First-principles data

| Formula | Space group | Method | Remark | Mixing enthalpy with respect to Pmm2 SnSi5C2 and Pmm2 SnGe5C2 [meV atom⁻¹] |
|---|---|---|---|---|
| SnSiGe4C2 | Pm, no. 6 | HSE06 | doubtful: it includes the strain energy of another functional's geometry | -5.034 |
| SnSi2Ge3C2 | Pmm2, no. 25 | r2SCAN | doubtful: the cell and its end members may not have kept one structure | 17.06 |